DFT results

With r²SCAN+rVV10, we obtain for one H atom on free-standing graphene with a six-atom hole (one ring) (remark: r2SCAN+rVV10 missed the one such barrier measured; the atom falls into the opening, which then holds it; leaving the opening costs more) a penetration barrier through the sheet from the landing site of 0.00 eV.
Calculations on Pt adatom on free-standing 1H-MoS2 monolayer with a MoS_3 vacancy cut from the upper face, one Mo removed with three of its S neighbours with RPBE on r²SCAN+rVV10 geometries (remark: not checked against measurements; a trap on the path costs more to leave; from below, a trap on the path costs more to leave; leaving the opening costs more) yield a through-layer migration barrier for an atom landing on the upper face, relative to its landing site of 0.10 eV and an energy barrier for penetration through the sheet from below, measured from the landing site of 0.42 eV.